First-principles data

| Formula | System | Theory | Remark | Result |
|---|---|---|---|---|
| amorphous In-Ga-Zn oxide (In:Ga:Zn = 2:1:2) | O atom (neighbours Ga at 1.98 Å (which has 5 O), Zn at 2.00 Å (4 O), In at 2.10 Å (5 O), Zn at 2.13 Å (5 O)), defect-free, quenched sample 6, 1 eV broadening, energy scale calibrated to ZnO's measured peak | r2SCAN with half a core hole | such values missed their lab check; a learned potential made the glass | onset of the O K-edge absorption (where the cross-section reaches 0.25 Mb) 531.63 eV; centroid of the O K-edge absorption (over 528 to 548 eV) 538.90 eV; peak energy of the O K-edge absorption (1st of 2 peaks) 535.4 eV; peak energy of the O K-edge absorption (2nd of 2 peaks) 540.1 eV |
| a-In-Zn-O (cation ratio In:Zn = 5:1) | O atom (neighbours In at 1.99 Å (which has 4 O), In at 2.15 Å (5 O), In at 2.21 Å (5 O); 1.94 Å from the defect) at an O vacancy (charge +2; the missing O was bonded to 3 In; nearest metals In at 1.9 Å, In at 2.0 Å, In at 2.2 Å, In at 3.7 Å and In at 3.9 Å), 1 eV broadening, energy scale calibrated to ZnO's measured peak | r2SCAN with a full core hole | such values missed their lab check; a learned potential made the glass | onset of the O K-edge absorption (where the cross-section reaches 0.25 Mb) 530.59 eV; centroid of the O K-edge absorption (over 528 to 548 eV) 537.94 eV; peak energy of the O K-edge absorption (1st of 3 peaks) 532.3 eV; peak energy of the O K-edge absorption (2nd of 3 peaks) 535.9 eV; peak energy of the O K-edge absorption (3rd of 3 peaks) 540.3 eV |
| a-Ga-Zn-O (cation ratio Ga:Zn = 1:1) | O atom (neighbours Ga at 1.83 Å (which has 4 O), Zn at 1.92 Å (4 O), Zn at 2.00 Å (3 O); 3.23 Å from the defect) at an O vacancy (charge 0; the missing O was bonded to 4 Zn; nearest metals Zn at 1.8 Å, Zn at 1.8 Å, Zn at 1.9 Å, Zn at 3.0 Å and Ga at 3.3 Å), 1 eV broadening, energy scale calibrated to ZnO's measured peak | r2SCAN with half a core hole | such values missed their lab check; a learned potential made the glass | onset of the O K-edge absorption (where the cross-section reaches 0.25 Mb) 531.53 eV; centroid of the O K-edge absorption (over 528 to 548 eV) 538.98 eV; peak energy of the O K-edge absorption (1st of 3 peaks) 535.3 eV; peak energy of the O K-edge absorption (2nd of 3 peaks) 537.6 eV; peak energy of the O K-edge absorption (3rd of 3 peaks) 545.1 eV |
| a-In-Ga-O (cation ratio In:Ga = 1:5) | O atom (neighbours Ga at 1.78 Å (which has 4 O), Ga at 1.98 Å (5 O), In at 2.11 Å (6 O)), defect-free, quenched sample 3, 1 eV broadening, energy scale calibrated to ZnO's measured peak | r2SCAN with a full core hole | such values missed their lab check; a learned potential made the glass | onset of the O K-edge absorption (where the cross-section reaches 0.25 Mb) 532.32 eV; centroid of the O K-edge absorption (over 528 to 548 eV) 538.82 eV; peak energy of the O K-edge absorption (1st of 4 peaks) 534.2 eV; peak energy of the O K-edge absorption (2nd of 4 peaks) 537.4 eV; peak energy of the O K-edge absorption (3rd of 4 peaks) 540.9 eV; peak energy of the O K-edge absorption (4th of 4 peaks) 544.5 eV |
| amorphous InGaZnO4 cooled from the melt at 270 K/ps | O atom (neighbours Ga at 1.89 Å (which has 4 O), Ga at 1.91 Å (4 O), Ga at 1.98 Å (4 O); 1.68 Å from the defect) at an O vacancy (charge +2; the missing O was bonded to 1 In and 2 Ga; nearest metals Ga at 1.6 Å, Ga at 2.1 Å, In at 2.3 Å, In at 3.3 Å and Zn at 3.6 Å), 1 eV broadening, energy scale calibrated to ZnO's measured peak | r2SCAN with a full core hole | such values missed their lab check; a learned potential made the glass; includes a lasting rearrangement of the glass | onset of the O K-edge absorption (where the cross-section reaches 0.25 Mb) 532.40 eV; centroid of the O K-edge absorption (over 528 to 548 eV) 538.35 eV; peak energy of the O K-edge absorption (1st of 2 peaks) 535.1 eV; peak energy of the O K-edge absorption (2nd of 2 peaks) 542.6 eV |
| a-In-Ga-O (cation ratio In:Ga = 1:2) | O atom (neighbours Ga at 1.82 Å (which has 4 O), Ga at 2.07 Å (6 O), In at 2.12 Å (6 O)), defect-free, quenched sample 2, 1 eV broadening, energy scale calibrated to ZnO's measured peak | r2SCAN with half a core hole | such values missed their lab check; a learned potential made the glass | onset of the O K-edge absorption (where the cross-section reaches 0.25 Mb) 531.93 eV; centroid of the O K-edge absorption (over 528 to 548 eV) 538.85 eV; peak energy of the O K-edge absorption (1st of 3 peaks) 533.5 eV; peak energy of the O K-edge absorption (2nd of 3 peaks) 535.7 eV; peak energy of the O K-edge absorption (3rd of 3 peaks) 540.4 eV |
| amorphous In-Ga-Zn oxide (In:Ga:Zn = 1:4:1) | O atom (neighbours Ga at 1.84 Å (which has 4 O), Ga at 1.86 Å (4 O), Zn at 2.01 Å (4 O); 2.18 Å from the defect) at an O vacancy (charge +2; the missing O was bonded to 2 Ga and 1 Zn; nearest metals Ga at 2.0 Å, Ga at 2.3 Å, Ga at 2.6 Å, Zn at 2.7 Å and In at 3.4 Å), 1 eV broadening, energy scale calibrated to ZnO's measured peak | r2SCAN with half a core hole | such values missed their lab check; a learned potential made the glass; includes a lasting rearrangement of the glass | onset of the O K-edge absorption (where the cross-section reaches 0.25 Mb) 532.45 eV; centroid of the O K-edge absorption (over 528 to 548 eV) 539.21 eV; peak energy of the O K-edge absorption (1st of 2 peaks) 535.3 eV; peak energy of the O K-edge absorption (2nd of 2 peaks) 538.4 eV |
| amorphous In-Ga oxide (In:Ga = 1:1) | O atom (neighbours In at 2.02 Å (which has 5 O), In at 2.08 Å (6 O), In at 2.09 Å (5 O)), defect-free, quenched sample 6, 1 eV broadening, energy scale calibrated to ZnO's measured peak | r2SCAN with a full core hole | such values missed their lab check; a learned potential made the glass | onset of the O K-edge absorption (where the cross-section reaches 0.25 Mb) 531.55 eV; centroid of the O K-edge absorption (over 528 to 548 eV) 538.31 eV; peak energy of the O K-edge absorption (1st of 4 peaks) 533.2 eV; peak energy of the O K-edge absorption (2nd of 4 peaks) 535.8 eV; peak energy of the O K-edge absorption (3rd of 4 peaks) 537.8 eV; peak energy of the O K-edge absorption (4th of 4 peaks) 546.6 eV |
| amorphous In-Ga-Zn oxide (In:Ga:Zn = 2:1:3) | O atom (neighbours Ga at 1.84 Å (which has 4 O), Zn at 2.00 Å (5 O), Zn at 2.05 Å (4 O), Ga at 2.14 Å (5 O)), defect-free, quenched sample 7, 1 eV broadening, energy scale calibrated to ZnO's measured peak | r2SCAN with a full core hole | such values missed their lab check; a learned potential made the glass | onset of the O K-edge absorption (where the cross-section reaches 0.25 Mb) 531.83 eV; centroid of the O K-edge absorption (over 528 to 548 eV) 538.79 eV; peak energy of the O K-edge absorption (1st of 2 peaks) 533.4 eV; peak energy of the O K-edge absorption (2nd of 2 peaks) 538.4 eV |
| a-Ga-Zn-O (cation ratio Ga:Zn = 1:2) | mean spectrum of 8 random O atoms, defect-free, quenched sample 7, 1 eV broadening, energy scale calibrated to ZnO's measured peak | LAK with a full core hole on r2SCAN geometries | such values missed their lab check; a learned potential made the glass | onset of the O K-edge absorption (where the cross-section reaches 0.25 Mb) 532.28 eV; centroid of the O K-edge absorption (over 528 to 548 eV) 538.63 eV; peak energy of the O K-edge absorption (the only peak) 534.8 eV |
| amorphous In-Ga-Zn-O (In:Ga:Zn = 1:1:2) | O atom (neighbours Ga at 1.81 Å (which has 4 O), Zn at 1.96 Å (4 O), In at 2.02 Å (5 O)), defect-free, quenched sample 8, 1 eV broadening, energy scale calibrated to ZnO's measured peak | r2SCAN with a full core hole | such values missed their lab check; a learned potential made the glass | onset of the O K-edge absorption (where the cross-section reaches 0.25 Mb) 531.93 eV; centroid of the O K-edge absorption (over 528 to 548 eV) 538.57 eV; peak energy of the O K-edge absorption (1st of 2 peaks) 533.1 eV; peak energy of the O K-edge absorption (2nd of 2 peaks) 536.0 eV |
| amorphous In-Zn oxide (In:Zn = 1:5) | O atom (neighbours Zn at 1.96 Å (which has 5 O), Zn at 2.00 Å (4 O), In at 2.10 Å (5 O), In at 2.35 Å (6 O)), defect-free, quenched sample 6, 1 eV broadening, energy scale calibrated to ZnO's measured peak | r2SCAN with a full core hole | such values missed their lab check; a learned potential made the glass | onset of the O K-edge absorption (where the cross-section reaches 0.25 Mb) 531.38 eV; centroid of the O K-edge absorption (over 528 to 548 eV) 538.84 eV; peak energy of the O K-edge absorption (1st of 3 peaks) 533.0 eV; peak energy of the O K-edge absorption (2nd of 3 peaks) 539.4 eV; peak energy of the O K-edge absorption (3rd of 3 peaks) 543.5 eV |
| a-In-Zn-O (cation ratio In:Zn = 1:2) | O atom (neighbours Zn at 1.98 Å (which has 4 O), Zn at 2.03 Å (4 O), In at 2.20 Å (5 O), In at 2.24 Å (6 O)), defect-free, quenched sample 6, 1 eV broadening, energy scale calibrated to ZnO's measured peak | r2SCAN with a full core hole | such values missed their lab check; a learned potential made the glass | onset of the O K-edge absorption (where the cross-section reaches 0.25 Mb) 531.83 eV; centroid of the O K-edge absorption (over 528 to 548 eV) 538.24 eV; peak energy of the O K-edge absorption (1st of 2 peaks) 533.6 eV; peak energy of the O K-edge absorption (2nd of 2 peaks) 546.6 eV |
| a-Ga-Zn-O (cation ratio Ga:Zn = 5:1) | O atom (neighbours Ga at 1.82 Å (which has 4 O), Ga at 1.84 Å (4 O), Ga at 1.98 Å (5 O)), defect-free, quenched sample 1, 1 eV broadening, energy scale calibrated to ZnO's measured peak | r2SCAN with a full core hole | such values missed their lab check; a learned potential made the glass | onset of the O K-edge absorption (where the cross-section reaches 0.25 Mb) 532.92 eV; centroid of the O K-edge absorption (over 528 to 548 eV) 539.06 eV; peak energy of the O K-edge absorption (1st of 4 peaks) 534.4 eV; peak energy of the O K-edge absorption (2nd of 4 peaks) 536.3 eV; peak energy of the O K-edge absorption (3rd of 4 peaks) 537.6 eV; peak energy of the O K-edge absorption (4th of 4 peaks) 541.2 eV |
| amorphous Ga-Zn oxide (Ga:Zn = 2:1) | O atom (neighbours Ga at 1.81 Å (which has 4 O), Ga at 1.83 Å (4 O), Zn at 2.04 Å (5 O)), defect-free, quenched sample 7, 1 eV broadening, energy scale calibrated to ZnO's measured peak | LAK with a full core hole on r2SCAN geometries | such values missed their lab check; a learned potential made the glass | onset of the O K-edge absorption (where the cross-section reaches 0.25 Mb) 532.35 eV; centroid of the O K-edge absorption (over 528 to 548 eV) 538.50 eV; peak energy of the O K-edge absorption (1st of 3 peaks) 534.6 eV; peak energy of the O K-edge absorption (2nd of 3 peaks) 536.2 eV; peak energy of the O K-edge absorption (3rd of 3 peaks) 544.6 eV |
| a-In-Ga-O (cation ratio In:Ga = 3:1) | O atom (neighbours In at 2.06 Å (which has 6 O), In at 2.11 Å (6 O), In at 2.20 Å (6 O), In at 2.27 Å (5 O)), defect-free, quenched sample 5, 1 eV broadening, energy scale calibrated to ZnO's measured peak | LAK with a full core hole on r2SCAN geometries | such values missed their lab check; a learned potential made the glass | onset of the O K-edge absorption (where the cross-section reaches 0.25 Mb) 532.01 eV; centroid of the O K-edge absorption (over 528 to 548 eV) 538.34 eV; peak energy of the O K-edge absorption (1st of 2 peaks) 534.2 eV; peak energy of the O K-edge absorption (2nd of 2 peaks) 537.0 eV |
| amorphous In-Ga-Zn oxide (In:Ga:Zn = 1:2:1) | O atom (neighbours Zn at 1.95 Å (which has 4 O), Ga at 1.95 Å (5 O), Ga at 2.02 Å (5 O), Zn at 2.03 Å (4 O)), defect-free, quenched sample 8, 1 eV broadening, energy scale calibrated to ZnO's measured peak | r2SCAN with a full core hole | such values missed their lab check; a learned potential made the glass | onset of the O K-edge absorption (where the cross-section reaches 0.25 Mb) 532.90 eV; centroid of the O K-edge absorption (over 528 to 548 eV) 538.80 eV; peak energy of the O K-edge absorption (1st of 4 peaks) 534.5 eV; peak energy of the O K-edge absorption (2nd of 4 peaks) 536.4 eV; peak energy of the O K-edge absorption (3rd of 4 peaks) 540.7 eV; peak energy of the O K-edge absorption (4th of 4 peaks) 545.1 eV |
| amorphous In-Ga-Zn-O (In:Ga:Zn = 2:2:1) | mean spectrum of 8 random O atoms, defect-free, quenched sample 7, 1 eV broadening, energy scale calibrated to ZnO's measured peak | r2SCAN with a full core hole | such values missed their lab check; a learned potential made the glass | onset of the O K-edge absorption (where the cross-section reaches 0.25 Mb) 532.21 eV; centroid of the O K-edge absorption (over 528 to 548 eV) 538.58 eV; peak energy of the O K-edge absorption (1st of 2 peaks) 534.4 eV; peak energy of the O K-edge absorption (2nd of 2 peaks) 537.2 eV |
| amorphous In-Ga-Zn-O (In:Ga:Zn = 2:3:1) | O atom (neighbours Ga at 1.83 Å (which has 4 O), Ga at 1.88 Å (4 O), In at 2.12 Å (5 O)), defect-free, quenched sample 7, 1 eV broadening, energy scale calibrated to ZnO's measured peak | r2SCAN with a full core hole | such values missed their lab check; a learned potential made the glass | onset of the O K-edge absorption (where the cross-section reaches 0.25 Mb) 532.72 eV; centroid of the O K-edge absorption (over 528 to 548 eV) 538.61 eV; peak energy of the O K-edge absorption (1st of 2 peaks) 534.3 eV; peak energy of the O K-edge absorption (2nd of 2 peaks) 537.1 eV |
| amorphous In-Ga-Zn-O (In:Ga:Zn = 3:1:1) | O atom (neighbours Zn at 2.01 Å (which has 5 O), Zn at 2.07 Å (4 O), In at 2.11 Å (5 O), Zn at 2.13 Å (5 O)), defect-free, quenched sample 8, 1 eV broadening, energy scale calibrated to ZnO's measured peak | LAK with a full core hole on r2SCAN geometries | such values missed their lab check; a learned potential made the glass | onset of the O K-edge absorption (where the cross-section reaches 0.25 Mb) 531.60 eV; centroid of the O K-edge absorption (over 528 to 548 eV) 538.52 eV; peak energy of the O K-edge absorption (1st of 3 peaks) 533.8 eV; peak energy of the O K-edge absorption (2nd of 3 peaks) 544.3 eV; peak energy of the O K-edge absorption (3rd of 3 peaks) 546.3 eV |